Simulation summary

Y2ScMgO [#123], (110) face, ScMgO-terminated, with 2 Y beneath and, on the other side, terminated by 2 Y, with ScMgO beneath by r2SCAN meta-GGA => mean surface energy 1.27 J/m², mean tensile surface stress averaged over directions 1.7 N/m
Mg6ZrO8 [#225], (100) face, O-terminated, with Mg4O2 beneath and, on the other side, Mg2ZrO4-terminated, with O beneath by r2SCAN meta-GGA => mean surface energy 0.98 J/m², filled surface states above valence top 0.37 eV, empty surface states below conduction bottom 1.30 eV, mean tensile surface stress averaged over directions 2.5 N/m
Ti3NbO8 [#10], (001) face, O-terminated, with Nb beneath and, on the other side, O-terminated, with Ti beneath by r²SCAN+U => mean surface energy 1.03 J/m², mean tensile surface stress averaged over directions -0.5 N/m
ThIr2Si2 [#129], (001) face, Th-terminated, with Ir beneath and, on the other side, Si-terminated, with 2 Ir beneath by r2SCAN meta-GGA => mean surface energy 1.88 J/m², mean tensile surface stress averaged over directions 1.5 N/m
LaRuGe3 [I4mm], (101) surface, ending in half a plane of La over Ge by r2SCAN meta-GGA => mean surface energy 1.30 J/m², mean tensile surface stress averaged over directions 1.5 N/m
SrCuF4 [#140], (101) face, F-terminated, with Sr beneath and, on the other side, F-terminated, with Cu beneath by r2SCAN meta-GGA => mean surface energy 0.66 J/m², filled surface states above valence top 0.13 eV, empty surface states below conduction bottom 0.32 eV, mean tensile surface stress averaged over directions 0.2 N/m
YCr4Al8 [#139], (101) face, Al-terminated, with Al and Cr2Al2 beneath and, on the other side, YCr2Al2-terminated, with Al beneath by r2SCAN meta-GGA => mean surface energy 1.64 J/m², mean tensile surface stress averaged over directions 0.3 N/m
Ba3Au2In4 [#12], (100) face, terminated by 2 In, with Ba beneath and, on the other side, Ba-terminated, with Au beneath by r2SCAN meta-GGA => mean surface energy 0.62 J/m², mean tensile surface stress averaged over directions 0.0 N/m
La8IrSe4S3 [#166], (0001) face, terminated by 4 La, with IrS3 beneath and, on the other side, terminated by 4 Se, with 4 La beneath by r²SCAN+rVV10 => mean surface energy 1.47 J/m², mean tensile surface stress averaged over directions -0.3 N/m
SrPt3Al2 [#191], (0001) face, SrAl2-terminated, with 3 Pt beneath and, on the other side, terminated by 3 Pt, with SrAl2 beneath by r2SCAN meta-GGA => mean surface energy 1.72 J/m², mean tensile surface stress averaged over directions 1.4 N/m
Ba2Zn3As2O2 [#139], (101) face, As-terminated, with Zn beneath and, on the other side, ZnO-terminated, with As beneath by r2SCAN meta-GGA => mean surface energy 0.77 J/m², mean tensile surface stress averaged over directions 0.8 N/m
Y10IrAl3 [#194], (0001) face, Y-terminated, with 3 Y beneath and, on the other side, terminated by 3 Y, with Y3IrAl3 beneath by r2SCAN meta-GGA => mean surface energy 1.23 J/m², mean tensile surface stress averaged over directions 0.9 N/m
RbMgCl3 [P63/mmc], (10-11) surface, ending in Cl (out of RbCl3) over RbCl and, on the other side, ending in RbCl2 (out of RbCl3) over RbCl by r²SCAN+rVV10 => mean surface energy 0.34 J/m², empty surface states below conduction bottom 0.22 eV, mean tensile surface stress averaged over directions 0.1 N/m
YMn8Fe4 [#8], (100) face, YMn4-terminated, with Mn beneath and, on the other side, Mn-terminated, with Mn and 4 Fe beneath by r2SCAN meta-GGA => mean surface energy 1.98 J/m², mean tensile surface stress averaged over directions -0.1 N/m
Ta2NbMoB4 [#38], (102) face, Mo-terminated, with 2 B beneath and, on the other side, Ta-terminated, with 2 B and Nb beneath by r2SCAN meta-GGA => mean surface energy 3.44 J/m², mean tensile surface stress averaged over directions 2.8 N/m
Nb5Si3 [#140], (112) face, terminated by 2 Nb, with Nb beneath and, on the other side, Nb-terminated, with 2 Nb beneath by r2SCAN meta-GGA => mean surface energy 2.63 J/m², mean tensile surface stress averaged over directions 1.5 N/m
Fe4Ga [#87], (110) face, Ga-terminated, with Fe beneath and, on the other side, Fe-terminated, with Fe, Fe and Fe beneath by r2SCAN meta-GGA => mean surface energy 2.16 J/m², mean tensile surface stress averaged over directions 3.3 N/m
EuCo2Al9 [#191], (11-20) face, terminated by 2 Al, with 2 Al and EuCo2Al3 beneath and, on the other side, terminated by 2 Al, with EuCo2Al3 beneath by r2SCAN meta-GGA => mean surface energy 1.53 J/m², mean tensile surface stress averaged over directions 0.8 N/m
LaRh3Si2 [#74], (101) face, Rh-terminated, with 2 Si beneath and, on the other side, terminated by 2 Si, with LaRh2 beneath by r2SCAN meta-GGA => mean surface energy 1.68 J/m², mean tensile surface stress averaged over directions 2.0 N/m
L11 PtAg [R-3m], (0001) surface, ending in Pt over Ag and, on the other side, ending in Ag over Pt by r2SCAN meta-GGA => mean surface energy 1.29 J/m², mean tensile surface stress averaged over directions 2.9 N/m
C40 TiSi2, (10-10) face, Ti-terminated, with 2 Si beneath and, on the other side, terminated by 2 Si, with Si beneath by r2SCAN meta-GGA => mean surface energy 1.96 J/m², mean tensile surface stress averaged over directions 0.2 N/m
AgCoTe4 [#12], (001) face, Ag-terminated, with Te beneath and, on the other side, Te-terminated, with Te and Co beneath by r²SCAN+rVV10 => mean surface energy 0.68 J/m², mean tensile surface stress averaged over directions 0.3 N/m
stannite Cu2MnSnSe4 [I-42m], (110) surface, ending in MnSnSe2 over Cu2Se2 and, on the other side, ending in Cu2Se2 over MnSnSe2 by r2SCAN meta-GGA => mean surface energy 0.45 J/m², mean tensile surface stress averaged over directions 0.5 N/m
spinel Yb2MnS4, (110) face, terminated by YbS1.5 (out of YbS2), with YbMnS2 beneath and, on the other side, terminated by 0.5 S (out of YbS2), with YbMnS2 beneath by r2SCAN meta-GGA => mean surface energy 0.81 J/m², mean tensile surface stress averaged over directions 0.4 N/m
Lu5Ru2O12 [#12], (001) face, Lu-terminated, with 2 O, Lu and 2 O beneath and, on the other side, O-terminated, with LuO beneath by r2SCAN meta-GGA => mean surface energy 1.51 J/m², mean tensile surface stress averaged over directions -0.9 N/m
Ag2NiCr3Se8 [R-3m], (01-12) surface, ending in 2 Se over NiCr and, on the other side, ending in Ag over 2 Se by r2SCAN meta-GGA => mean surface energy 0.60 J/m², mean tensile surface stress averaged over directions 0.6 N/m
AlCr2Se4 [#227], (110) face, Se-terminated, with Cr beneath and, on the other side, AlCrSe2-terminated, with Se beneath by r2SCAN meta-GGA => mean surface energy 0.64 J/m², mean tensile surface stress averaged over directions 0.4 N/m
La5NiGa2 [#55], (110) face, LaGa-terminated, with La beneath and, on the other side, La-terminated, with La and 2 Ni beneath by r2SCAN meta-GGA => mean surface energy 0.87 J/m², mean tensile surface stress averaged over directions 0.2 N/m
Y2Rh3Ge [#166], (0001) face, Ge-terminated, with Y beneath and, on the other side, Y-terminated, with 3 Rh beneath by r2SCAN meta-GGA => mean surface energy 1.75 J/m², mean tensile surface stress averaged over directions 3.9 N/m
Sc5Al [#65], (001) face, Sc2Al-terminated, with 3 Sc beneath and, on the other side, terminated by 3 Sc, with Sc2Al beneath by r2SCAN meta-GGA => mean surface energy 1.23 J/m², mean tensile surface stress averaged over directions 1.1 N/m
ScMn4Al8 [I4/mmm], (100) surface, ending in Al over Al and 4 Mn and, on the other side, ending in ScAl4 over Al by r2SCAN meta-GGA => mean surface energy 1.59 J/m², mean tensile surface stress averaged over directions 0.3 N/m
β-TiFeH [#51], (101) face, H-terminated, with Fe beneath and, on the other side, Fe-terminated, with Ti2H beneath by r2SCAN meta-GGA => mean surface energy 2.22 J/m², mean tensile surface stress averaged over directions 1.0 N/m